lead aluminate (Ama2, #40) by r²SCAN → density 5.42 g cm⁻³, energy relative to competing phases 6 meV atom⁻¹, cohesive energy 5.77 eV per atom; vs expt.: PbAl2O4 (P21): density = 5640 kg/m³